First-principles data

## hexagonal BN, Al–B complex (Al_{B}–B_{N}), at the measured lattice, charge +3, spin 1/2, about Cs symmetry, nucleus: B with 3 N at 1.56 to 1.57 Å and 1 Al at 2.13 Å, part of the defect and with the most spin
PBEsol on HSE06 geometries results
isotropic ¹¹B hyperfine coupling a: 116 MHz
axial ¹¹B hyperfine coupling b (A∥ = a + 2b): 29.8 MHz
quadrupole coupling eQVzz/h of ¹¹B: -0.34 MHz
net spin on the atom (in its Voronoi cell): 0.429 electrons

## diffusion of the Al self-interstitial along the coincidence interface of Al3Sc(111) with N-terminated wurtzite AlN(000-1), commensurate 4:13 interface supercell, rotated 13.9°, AlN strained 3.2%/3.2%
RPBE results
remark: the same calculation in r2SCAN missed its lab check; an idealized interface
segregation energy from the same defect in bulk Al3Sc (negative if bound): -2.67 eV

## am-SiO2 with a surface OH concentration of 4.1 per nm², O atom (in C2H5OSb; bonded to C and Sb) of the adsorbed product of the step O-H* + O-Sb(OEt)2* → (O)2Sb(OEt)* + EtOH (earlier: Sb(OEt)3 binds at O-H and loses OEt as EtOH), adsorption density 0.69 nm⁻²
PBEsol ΔSCF on r²SCAN+rVV10 geometries results
remark: its lab check passed, but had no case like this; one small patch, and a learned potential made the glass; the surface is metastable, as it has a lower form; the product may have lower forms; less sure, as electrons probably drifted into a level that the hole pulls down
core-level O 1s binding energy (from the vacuum level of the adsorbate-free surface, calibrated to one measured line): 537.12 eV
core-level O 1s binding-energy shift (relative to the substrate's own line): -1.04 eV

## bixbyite In2O3, C replacing O (C_{O}), net spin moment: 1 μB for charge +5, 0 μB for charge +4, metastable defect configuration for charge +4
DD-r²SCAN results
remark: it has rearranged away from the named sites; one charge is never the lowest (negative U); the same atoms are lower as another defect; an unsure charge correction; such values missed their lab check
relaxation energy (charge +5, from the geometry of charge +4): 0.87 eV
Huang Rhys factor (charge +5, from the geometry of charge +4): 45
effective phonon energy (charge +5, along the +5/+4 configuration coordinate): 15 meV
effective phonon energy (charge +4, along the +5/+4 configuration coordinate): 16 meV

## AlN(10-10) with 1 ML NH2 atop surface Al and 1 ML H atop surface N (one per site), band of the scissor of NH2 bonded to Al (mixed with the scissor of NH2 bonded to Hf; 4 modes per cell) at the reacting site before the step N-H* + N-Hf(NH2)3* → (N)2Hf(NH2)2* + NH3 (earlier: HfCl4 binds at N-H and loses Cl as HCl, then NH3 replaces the grafted group's Cl with NH2, releasing HCl (three times)), 0.9 nm² supercell
r²SCAN+rVV10 results
harmonic wavenumber of the band's lowest mode: 1549 cm-1
harmonic wavenumber of the band's highest mode: 1587 cm-1
harmonic wavenumber (as seen by a field normal to the surface): 1572 cm-1
harmonic wavenumber (as seen by a field parallel to the surface): 1553 cm-1

## gaseous Mo(CH3O)2F4
ωB97X-D3(BJ) results
dipole moment: 2.83 D

## Si(100)-(2×1) slab fully Br-capped at the dimers, one Br per dimer atom, etch step (*Si)2SiBr2 + Br(g) → (*Si)SiBr3 + *Si• (Br• breaking the Si-Si back bond; once the site has reacted with 1 Br2), surface unit cell of 1.18 nm²
RPBE//r²SCAN+rVV10 results
remark: not checked against measurements; includes the strain of a crowded layer; one ligand starts as a bridge to another atom; without the halogen atom's spin-orbit coupling
adsorption energy before reaction (negative if bound): -0.17 eV

## bare Pd(111), surface Pd atom (bonded to 9 Pd, and to As of the adsorbate; level with the adsorbate-free surface's top heavy atom; one of 2 alike) beside reacted AsH3 (split into As (on Pd) and 3 × H (on Pd)), coverage 0.95 per nm²
r²SCAN+rVV10 results
remark: other products may be lower
shortest bond length Pd-Pd: 2.70 Å
longest bond length Pd-Pd: 2.91 Å
bond length Pd-As (to the adsorbate): 2.32 Å

## Pca2₁ Hf0.5Zr0.5O2 with 6.25% Lu on cation sites, compensated by vacancies on 1.56% of O sites, biaxially strained (-2%) (111) film, single Hf15Zr15Lu2O63 SQS, coherent polarization reversal, O-crossing path through Pbcm (cation planes traversed)
r²SCAN+rVV10 results
remark: this method missed its lab check; real films switch at far lower fields
intrinsic coercive field from the path's steepest slope (forward): 16.2 MV/cm
intrinsic coercive field from the path's steepest slope (backward): 14.6 MV/cm

## m-phase HfO2(001) on an amorphous SiO2 layer, O atom (bonded to 3 Si at 1.79 to 1.84 Å; 3.9 Å from the defect's centre; 4.8 Å into the amorphous SiO2 from the other interface) at an O vacancy (charge +2; 6.2 Å into the amorphous SiO2 from the interface) in a stack
HSE06 ΔSCF results
remark: atoms' shifts narrowly missed their lab check; one small model of the interface; includes a wider rearrangement of the stack; not converged with the cell's size; includes this model's interface dipole
core-level O 1s binding-energy shift (relative to the mean line inside the monoclinic HfO2 without the defect): 4.28 eV

## AlHCl2* dissociating to AlCl2* + H* on Al/Cu-terminated η2-CuAl(001) (b < c < a)
RPBE//rev-vdW-DF2 results
remark: this method puts whole depositions too far uphill
reaction energy (each species adsorbed separately): 0.28 eV

## O-precovered W(110) (0.5 ML, 3-fold hollows, 2×1 overlayer), reaction NH3 → NH2* + H* (dissociative adsorption), surface cell area 1.13 nm²
transition-state theory on rev-vdW-DF2//r²SCAN+rVV10 results
remark: r2SCAN+rVV10 missed its lab check on barriers
log10 of the rate constant of crossing the barrier in s⁻¹ (from the adsorbed state, 400 °C): 5.6

## adsorbate-free CoSi2(111) cut to expose an intact Si-Co-Si sandwich layer, surface Co atom (bonded to 7 Si, and to Cl of the adsorbate; 0.4 Å below the adsorbate-free surface's top heavy atom) beside intact adsorbed WOCl4, adsorption density 0.91 nm⁻²
r²SCAN+rVV10 results
remark: partly dissociated, with a bond stretched by over 18%; at best metastable, as a reacted form is lower
shortest bond length Co-Si: 2.31 Å
longest bond length Co-Si: 2.44 Å
bond length Co-Cl (to the adsorbate): 2.34 Å

## reconstructed bare monoclinic HfO2(001) with O then replaced by 2 Cl at 5.7 per nm², recoil ejection of HfCl2 from the surface, Hf at z_top − 1.98 Å (z_top = highest atom), HfCl2 kicked as one unit along the outward normal, bonded to the surface via 1 Hf-O and 2 Hf-Cl, A = 1.06 nm², T = 0 K
RPBE on r²SCAN geometries results
remark: not checked against measurements
frozen-atom removal energy (to take neutral HfCl2 far away with every atom frozen): 9.94 eV

## gaseous Ru(CO)2(tBu-dad), name: dicarbonyl(1,4-di-tert-butyl-1,4-diazabutadiene)ruthenium
binary-encounter-Bethe (BEB) theory on Hartree-Fock orbitals with an ωB97M-V threshold results
remark: not checked against measurements; a ground state's spin is unsure
total electron-impact ionization cross section at 50 eV: 35.3 Å²
total electron-impact ionization cross section at 70 eV: 38.2 Å²
total electron-impact ionization cross section at 100 eV: 37.9 Å²
total electron-impact ionization cross section at 200 eV: 30.9 Å²
total electron-impact ionization cross section at 500 eV: 18.5 Å²
total electron-impact ionization cross section at 1000 eV: 11.3 Å²

## Si0.5Ge0.5(100)-(2×1), with one Cl on each dimer atom, after adsorbing 13.1 O per nm², removal of one surface atom as SiCl(g), 1.23 nm² cell
RPBE//r²SCAN+rVV10 results
remark: not checked against measurements; a rebuilt layer, which a real surface needn't reach; an upper bound; one random arrangement of the alloy
removal energy (at the easiest site found, with any ligands taken from the surface): 5.44 eV